Calculations on the (0 1 0) face of VWO4 (vanadium tungsten oxide) (space group #65) (top layer O, then VWO2) with r²SCAN yield a Δz of surface O (positive away from the slab center) of 0.00 Å.
Calculations on the (0 1 1) face of Mn3(PO4)2 (space group #14) (top layer half a plane of O, then Mn, half a plane of O and P) with r2SCAN+U yield a Δz of surface O (positive away from the slab center) of 0.15 Å.
With r²SCAN, we obtain for the (1 0 2) face of SrMgAsF (space group #129) (top layer MgF, then As) a Δz of surface Mg (positive away from the slab center) of 0.03 Å and a Δz of surface F (positive away from the slab center) of -0.12 Å.
With r2SCAN+rVV10, we obtain for the (1 0 0) face of VTe4 (vanadium telluride) (space group #124) (top layer Te, then Te and V) a Δz of surface Te (positive away from the slab center) of -0.21 Å.
With r²SCAN, we obtain for the (0 0 1) face of Y2Pt6Al intermetallic (space group #12) (top layer 3 Pt, then Y) a Δz of surface Pt (positive away from the slab center) of -0.06 Å.
With r2SCAN+U, we obtain for the (10-10) face of 2H-BaMnO3 (space group #194) (top layer Ba, then O) a Δz of surface Ba (positive away from the slab center) of -0.23 Å.
With r²SCAN, we obtain for the (0001) face of ordered ScMg0.5Zn1.5 (space group #164) (top layer half a plane of Mg, then Zn) a Δz of surface Mg (positive away from the slab center) of -0.09 Å.
With r²SCAN, we obtain for the (10-10) face of Ba2H3I (space group #164) (top layer half a plane of HI, then BaH) a Δz of surface H (positive away from the slab center) of -0.51 Å and a Δz of surface I (positive away from the slab center) of -0.02 Å.
Calculations on the (121) surface of TlNiO3 (space group Pnma) (ending in O over 3 O) with r²SCAN yield a Δz of surface O (positive away from the slab center) of -0.18 Å.
Calculations on the (-1 1 1) face of CuP10 (copper phosphide) (space group #2) (top layer P, then 2 Cu) with r2SCAN+rVV10 yield a Δz of surface P (positive away from the slab center) of 0.07 Å.
Calculations on the (131) surface of Y6P5Se (space group C2/m) (ending in Y6P5Se over Y6P5Se) with r²SCAN yield a Δz of surface Y (positive away from the slab center) of -0.12 Å, a Δz of surface P (positive away from the slab center) of 0.05 Å and a Δz of surface Se (positive away from the slab center) of 0.15 Å.
Calculations on the (110) surface of Ni3Ga (space group Pm-3m) (ending in half a plane of Ni over NiGa) with r²SCAN yield a Δz of surface Ni (positive away from the slab center) of -0.23 Å.
With r²SCAN, we obtain for the (1 0 0) face of rutile TiO2 (space group #136) (top layer O, then Ti) a Δz of surface O (positive away from the slab center) of 0.05 Å.
Calculations on the (1 0 0) face of HfAs2 (hafnium arsenide) (space group #62) (top layer As, then As and Hf) with r²SCAN yield a Δz of surface As (positive away from the slab center) of -0.08 Å.
With r²SCAN, we obtain for the (1 1 1) face of LiCo2Ge (lithium cobalt germanide) (space group #225) (top layer half a plane of Li, then Co) a Δz of surface Li (positive away from the slab center) of 0.27 Å.
With r²SCAN, we obtain for the (0 1 0) face of MgSiAsP (space group #9) (top layer P, then Si) a Δz of surface P (positive away from the slab center) of 0.22 Å.
With r²SCAN, we obtain for the (1 0 0) face of epsilon1-Cu3Ge (space group #59) (top layer Cu3Ge, then Cu3Ge) a Δz of surface Cu (positive away from the slab center) of 0.00 Å and a Δz of surface Ge (positive away from the slab center) of 0.14 Å.
Calculations on the (0 0 1) face of II-Ni4Nb2O9 (top layer half a plane of Ni, then O) with r2SCAN+U yield a Δz of surface Ni (positive away from the slab center) of -0.46 Å.
With r2SCAN+U, we obtain for the (1 1 -1) face of MnFe(BO3)2 (space group #2) (top layer 2 O, then MnFeB2O2) a Δz of surface O (positive away from the slab center) of -0.07 Å.
Calculations on the (1 1 0) face of α-Gd2NCl3 (top layer half a plane of Cl, then Cl, pattern: 2 of 2 that end so) with r²SCAN yield a Δz of surface Cl (positive away from the slab center) of -0.22 Å.
Calculations on the (0 0 1) face of BaVO2(PO4) (space group #14) (top layer O, then BaV) with r²SCAN yield a Δz of surface O (positive away from the slab center) of 0.59 Å.
Calculations on the (001) surface of Ag2CuSbS4 (space group I-42m) (ending in half a plane of Ag over 2 S) with r²SCAN yield a Δz of surface Ag (positive away from the slab center) of -1.16 Å.
With r2SCAN+rVV10, we obtain for the (1 0 0) face of BaSrMgAsP (space group #36) (top layer BaSrMgAsP, then BaSrMgAsP) a Δz of surface Sr (positive away from the slab center) of -0.11 Å, a Δz of surface P (positive away from the slab center) of 0.02 Å, a Δz of surface Ba (positive away from the slab center) of -0.07 Å, a Δz of surface Mg (positive away from the slab center) of -0.08 Å and a Δz of surface As (positive away from the slab center) of -0.14 Å.
With r²SCAN, we obtain for the (11-20) face of La4Ge3S12 (space group #161) (top layer S (out of LaS2), then LaS (out of LaS2) and GeS) a Δz of surface S (positive away from the slab center) of 0.04 Å.
Calculations on the (110) surface of SrMg (space group Pm-3m) (ending in SrMg over SrMg) with r²SCAN yield a Δz of surface Sr (positive away from the slab center) of 0.04 Å and a Δz of surface Mg (positive away from the slab center) of -0.24 Å.
With r²SCAN, we obtain for the (0 0 1) face of trirutile Li2TiF6 (top layer LiF2, then TiF2) a Δz of surface F (positive away from the slab center) of -0.03 Å and a Δz of surface Li (positive away from the slab center) of -0.20 Å.
Calculations on the (1 1 1) face of Mg6Ir intermetallic (space group #63) (top layer Mg, then Mg, Mg, Mg and Ir) with r²SCAN yield a Δz of surface Mg (positive away from the slab center) of -0.14 Å.
Calculations on the (10-12) face of UCo4B (uranium cobalt boride) (space group #191) (top layer Co, then CoB) with r²SCAN yield a Δz of surface Co (positive away from the slab center) of -0.10 Å.
With r²SCAN, we obtain for the (2 0 -1) face of Ti5S8 (titanium sulfide) (space group #12) (top layer half a plane of Ti, then 4 S) a Δz of surface Ti (positive away from the slab center) of -0.43 Å.
With r²SCAN, we obtain for the (1 1 1) face of MnGa3 intermetallic (space group #136) (top layer half a plane of Ga, then Ga) a Δz of surface Ga (positive away from the slab center) of -0.08 Å.
Calculations on the (1 0 0) face of ordered Zr0.5Ti0.5N (space group #123) (top layer half a plane of ZrN, then TiN) with r²SCAN yield a Δz of surface Zr (positive away from the slab center) of -0.18 Å and a Δz of surface N (positive away from the slab center) of -0.14 Å.
With r2SCAN+rVV10, we obtain for the (0 0 1) face of GdOBr (space group #129) (top layer Br, then Gd) a Δz of surface Br (positive away from the slab center) of 0.04 Å.